Calculated properties

Calculations on the reaction Si-O + H2O → Si-OH + H-O of one molecule with one Si-O bond in amorphous ZrSiO4 (at one 1.64 Å bond picked for a low transition state, with the attacked Si bonded to 4 O, and the leaving O to 1 Si and 2 Zr at angles of 100° and 137° to the bond) with r²SCAN+rVV10 (remark: barely checked against measurements; a learned potential made the glass; other bonds change too; probably about 0.2 eV too low, to judge by coupled cluster on molecules; the search is unsure in glasses with a metal; the highest of 2 saddles; includes the molecule's move from another atom, where it may react more easily; the attacked bond doesn't fully break) yield an activation barrier (from the molecule's lowest state beside the bond) of 1.20 eV.
With ωB97M-V//r²SCAN+rVV10, we obtain for the reaction HfCp(OMe)3 → Hf(C5H5)(OMe)2* + OMe* (HfCp(OMe)3 = (cyclopentadienyl)trimethoxohafnium) on a-HfO2 with a surface OH coverage of 6.7 per nm² (in-plane cell area 1.19 nm²) (remark: r2SCAN+rVV10 missed its lab check on barriers; a lower path may exist; one patch of a glass that a learned potential made) an activation barrier (from the adsorbed state) of 1.37 eV and a transition-state energy (relative to the separated reactants) of -1.65 eV.
With ωB97M-V//r²SCAN+rVV10, we obtain for the reaction O-H* + SiMe(NMe2)3 → O-SiMe(NMe2)2* + HNMe2 (SiMe(NMe2)3 = tris(dimethylamino)(methyl)silane) on methylated a-SiO2 slab modeling SiOCH, bearing 2.8 Si-CH3 groups and 1.4 OH groups per nm² (in-plane cell area 1.45 nm²) (remark: r2SCAN+rVV10 missed its lab check on barriers; one patch of a glass that a learned potential made; the slab may have a lower form) an activation barrier (from the adsorbed state) of 0.54 eV and a transition-state energy (relative to the separated reactants) of -0.36 eV.
Calculations on the reaction SiH4(g) + Cl* → H* + SiH3Cl(g) (exchange with a surface group; the two bonds swap partners) at a surface Si atom on Cl-covered Si(001)-2×1, strained by +1.5% in its plane (2.44 nm² cell) with ωB97M-V//r²SCAN+rVV10 (remark: not checked against measurements) yield an activation barrier (from the adsorbed state) of 1.59 eV, a transition-state energy (relative to the separated reactants) of 1.44 eV, a reverse barrier (from the adsorbed products) of 1.61 eV and an overall barrier (largest rise from any state to a later one, desorption included) of 1.59 eV.
With HSE06-D3(BJ)//r²SCAN+rVV10, we obtain for the reaction NH2* + PhSH → SPh* + NH3 (PhSH = benzenethiol) on amorphous Si3N4 with 4.3 NH2 and 4.3 NH per nm² (1.16 nm² cell) (remark: r2SCAN+rVV10 missed its lab check on barriers; a lower path may exist; its edge-sharing tetrahedra may be unusually reactive; one patch of a glass that a learned potential made; the slab has a lower form) an activation barrier (from the adsorbed state) of 0.98 eV and a transition-state energy (relative to the separated reactants) of 0.01 eV.
Calculations on the etch step (*Ge)2(*GeH)GeH + HF(g) + H2O(g) → (*Ge)2(*GeH)GeF + H2(g) + H2O(g) (HF replacing H, with H2O as the proton's relay) on H-terminated Ge(100)-(2×1) (one H per dimer atom) (A_cell = 1.28 nm²) with r²SCAN+rVV10 (remark: this method missed its lab check on barriers) yield an activation barrier (from the adsorbed state) of 1.43 eV, a transition-state energy (relative to the separated reactants) of 0.59 eV and a reverse barrier (from the adsorbed products) of 1.47 eV.
Calculations on the reaction (O)2AlCl* + H2O → (O)2Al(OH)* + HCl (co-reactant's ligand exchange; following O-H* + AlCl3 → O-AlCl2* + HCl and then O-H* + O-AlCl2* → (O)2AlCl* + HCl; the grafted Al is bonded to two O and one OH of the surface) on hydroxylated α-Al2O3(0001), with 15.3 bridging OH per nm² (1.37 nm² cell) with ωB97M-V//r²SCAN+rVV10 (remark: r2SCAN+rVV10 missed its lab check on barriers; the saddle may be that of another motion) yield an activation barrier (from the adsorbed state) of 0.67 eV, a transition-state energy (relative to the separated reactants) of 0.02 eV, a reverse barrier (from an intermediate) of 0.21 eV and an overall barrier (largest rise from any state to a later one, desorption included) of 1.20 eV.
With optB88-vdW//r²SCAN+rVV10, we obtain for the reaction NH2* + BuSH → SBu* + NH3 (BuSH = butanethiol) on AlN(0001) with three NH2 and one NH3 per four surface Al atoms (in-plane cell area 1.00 nm²) (remark: r2SCAN+rVV10 missed its lab check on barriers; the polar slab has an unscreened field; the saddle may be that of another motion) an activation barrier (from the adsorbed state) of 1.90 eV and a transition-state energy (relative to the separated reactants) of 1.24 eV.
Calculations on the reaction Si(nBu)(OH)3 → Si(nBu)(OH)2* + OH* (Si(nBu)(OH)3 = butyltrihydroxysilane) on bare W(110) (1.13 nm² cell) with rev-vdW-DF2//r²SCAN+rVV10 (remark: r2SCAN+rVV10 missed its lab check on barriers; the adsorbed molecule has a nearly broken bond) yield an activation barrier (from the adsorbed state) of 0.18 eV.
Calculations on the reaction Ta(NtBu)(NMe2)3 → C10H26N4Ta* + H* (by C-H scission; Ta(NtBu)(NMe2)3 = (tert-butylimido)tris(dimethylamido)tantalum) on clean (110) facet of Mo (in-plane cell area 1.12 nm²) with r²SCAN+rVV10 (remark: this method missed its lab check on barriers; crowded by its periodic images) yield an activation barrier (from the adsorbed state) of 0.62 eV and a transition-state energy (relative to the separated reactants) of -3.50 eV.
With rev-vdW-DF2//r²SCAN+rVV10, we obtain for the reaction Br* + H* → HBr(g) (recombinative desorption) at neighbouring atoms of two dimers in one row (Si-Br and Ge-H) on Si(001)-(2×1):H surface, apart from the reacting sites (in-plane supercell area 2.36 nm²) (remark: r2SCAN+rVV10 missed its lab check on barriers; no saddle was found) an activation barrier of 2.81 eV.
Calculations on the reaction C4H10O3P* → C4H10O2P* + O* at a full inhibitor layer of butylphosphonic acid (bound by BuPO3H2 → PC4H10O3* + H*; 3.8 per nm²) on bare C54 TiSi2(001) surface (in-plane cell area 1.57 nm²) with optB88-vdW//r²SCAN+rVV10 (remark: r2SCAN+rVV10 missed its lab check on layers' densities and losses; a higher saddle may lie on the way; the slab has a lower form) yield an activation barrier of 1.61 eV.